[GGA-PBE] ZnCdTe2 [P-4m2]: density ρ = 5.487 g/cm3, average nearest-neighbor distance ⟨dNN⟩ = 2.736 angstrom, cell parameter a = 4.511 angstrom, c lattice constant = 6.440 angstrom, mean Zn-site bond distance (CN = 4) = 2.699 angstrom
[EAM (force field)] FePtNi [P3m1], -0.8% biaxial strain in the (11-20) plane: volume = 12.0 A^3/atom
[DFT-LDA] Sn2AuCu3Ag2 [No. 6]: enthalpy of formation = 0.01 eV atom⁻¹
[PET-OMAD-S (machine-learned potential)] YLa [No. 187], (0001) in-plane biaxial strain of +2.4%: volume = 33.7 A^3/atom
[GGA-PBE] CoCr2O4 [F-43m], -2.25% biaxial strain in the (111) plane: largest single-site spin moment (m_max) = 2.822 μ_B, strain energy per atom = 11.15 meV atom⁻¹, average in-plane stress (tensile positive) = -7.438 GPa
[GGA-PBE] PtNiAl3 [P3m1], +1% biaxial strain in the (0001) plane: D(E) averaged from about 0.2 eV below to about 0.2 eV above EF = 0.218 states/eV per atom, strain energy per atom = 2.592 meV atom⁻¹, average in-plane stress (tensile positive) = 2.792 GPa
[DFT-LDA] niobium diselenide (NbSe2), 2D sheet: D(E) averaged from about 0.2 eV below to about 0.2 eV above EF = 0.865 states/eV per atom
[PET-OMat-S (machine-learned potential)] CrMnSr2O6 [No. 123]: C44 = 105.3 GPa, ν (Hill average) = 0.254, polycrystalline longitudinal sound velocity = 6.822 km/s, polycrystalline transverse sound velocity = 3.919 km/s, θD from the mean sound velocity = 572.5 K